orthorhombic Rb₂CdGeS₄ in Pca2₁, no. 29 by r²SCAN+rVV10 → net magnetic moment μ 0.00 μB per atom
Al2GeO5 in Pnnm by r2SCAN → net magnetic moment μ 0.00 μB per atom
tetragonal In₂IF₂ in I4/mmm, no. 139 by r²SCAN+rVV10 → net magnetic moment μ 0.00 μB per atom
tetragonal ScPd₅As in P4/mmm, no. 123 by r2SCAN → net magnetic moment μ 0.00 μB per atom
hexagonal Cs₃LiZnGaSb₃ in P-6, no. 174 by HSE06+D3 → net magnetic moment μ 0.00 μB per atom
orthorhombic ScTi₄N₅ in Immm, no. 71 by r2SCAN → net magnetic moment μ 0.00 μB per atom
monoclinic Ti₅B₁₂O₂₆ in C2, no. 5 by r²SCAN+U (remark: the magnetic order is undecided) → net magnetic moment μ 0.05 μB per atom
La2AcPo3 in P-3m1 by r2SCAN → net magnetic moment μ 0.00 μB per atom
tetragonal Mg₅Al₁₆O₃ in I4mm, no. 107 by r2SCAN → net magnetic moment μ 0.00 μB per atom
orthorhombic PbBiMnO₄ in Pbam, no. 55 by r2SCAN → net magnetic moment μ 0.00 μB per atom
trigonal SrMg₂(PO₄)₂ in P-3, no. 147 by r2SCAN → net magnetic moment μ 0.00 μB per atom
orthorhombic CuNb₂HS₄ in Pmma, no. 51 by HSE06+D3 → net magnetic moment μ 0.00 μB per atom
tetragonal KCaGaNF in P4/nmm, no. 129 by r2SCAN → net magnetic moment μ 0.00 μB per atom
triclinic BaSrPbSi₃O₉ in P-1, no. 2 by r2SCAN → net magnetic moment μ 0.00 μB per atom
AgPa3O2N4 in R-3m by r2SCAN → net magnetic moment μ 0.00 μB per atom
orthorhombic Tb₃PS₂ in Immm, no. 71 by r2SCAN (remark: 4f moments left out) → net magnetic moment μ 0.00 μB per atom
tetragonal LiGa₃As₂Se₂ in P-4m2, no. 115 by r²SCAN+rVV10 → net magnetic moment μ 0.00 μB per atom
TlCuO in I4/m by r²SCAN+U → net magnetic moment μ 0.00 μB per atom
rhombohedral ScVC₂ in R-3m, no. 166 by r2SCAN → net magnetic moment μ 0.00 μB per atom
tetragonal Cu₂BeSiS₄ in P-42m, no. 111 by r2SCAN → net magnetic moment μ 0.00 μB per atom
orthorhombic La₂BiTe₃ in Pccm, no. 49 by r²SCAN+rVV10 → net magnetic moment μ 0.00 μB per atom
hexagonal TiRe₃Ru₂B₉ in P-62m, no. 189 by r2SCAN → net magnetic moment μ 0.00 μB per atom
tetragonal bismuth pyrotitanate in I-42d, no. 122 by r2SCAN → net magnetic moment μ 0.00 μB per atom
monoclinic Sr₃ZnSi₂O₈ in C2/c, no. 15 by r2SCAN → net magnetic moment μ 0.00 μB per atom